Calculated properties

formula	symmetry	system	functional	remark	E<sub>form</sub> [eV/atom]	experiment
trigonal Rb<sub>4</sub>HfPtBr<sub>12</sub>	P-3m1	-	SevenNet-0 (machine-learned potential)	-	-1.44	-
orthorhombic InCuSe	Pma2	-	rVV10	-	-0.08	-
hexagonal Li<sub>2</sub>PbSi	P6<sub>3</sub>/mmc	-	revPBE	-	0.11	-
monoclinic SnSi<sub>3</sub>Ge<sub>4</sub>	Cm	Cm-ordered, unlike-pair fraction 46%	MACE-MPA-0 (machine-learned potential)	-	0.06	-
AlWN2	R-3m	-	PET-MAD-S 1.6 (machine-learned potential)	-	-0.77	-
monoclinic Y<sub>6</sub>ScGaN<sub>8</sub>	C2/m	-	r²SCAN	doubtful: it includes the strain energy of another functional's geometry	-1.73	-
Ca2BiNbO6	Amm2	-	GGA-PBE	-	-2.42	-
cubic SrTaSbO<sub>6</sub>	F-43m	-	LAK	-	-2.71	-
WIr	Pm-3m	-	GGA-PBEsol	-	0.42	-
TiSn2Se6	R-3	-	rev-vdW-DF2	-	-0.54	-
orthorhombic Ca<sub>3</sub>Ni<sub>4</sub>Bi<sub>8</sub>	Pbam	-	GGA-PBE	-	-0.30	-
rhombohedral GeSb<sub>2</sub>Te<sub>4</sub> (GST124)	R3m	-	rVV10	-	-0.11	GeSb2Te4 (layered tetradymite-like, R-3m): formation enthalpy -79.14 kJ/mol (298 K, silver-saturated, extrapolated from 455-505 K, EMF of galvanic cells)